Computed values

When the F-B pair (F_{i}–B_{Si}) in diamond cubic Si (space group Fd-3m) (charge 0) is calculated with DFT (r2SCAN) (remark: such values missed their lab check; one k-point can split like atoms by about 0.3 eV; the frozen core may make Si's shifts 10 to 20% too large), the initial-state Si 2p binding-energy shift from the perfect crystal (mean over 2 atoms 4.5 Å from the defect's centre) is -0.08 eV, the initial-state Si 2p binding-energy shift from the perfect crystal (one atom 4.6 Å from the defect's centre) is 0.10 eV, the initial-state Si 2p binding-energy shift from the perfect crystal (one atom 4.7 Å from the defect's centre) is 0.07 eV, the initial-state Si 2p binding-energy shift from the perfect crystal (one atom 4.8 Å from the defect's centre, the lower in value of 2 sorts there) is -0.08 eV, the initial-state Si 2p binding-energy shift from the perfect crystal (mean over 2 atoms 4.8 Å from the defect's centre, the higher in value of 2 sorts there) is 0.14 eV and the initial-state Si 2p binding-energy shift from the perfect crystal (one atom 5.2 Å from the defect's centre) is -0.13 eV.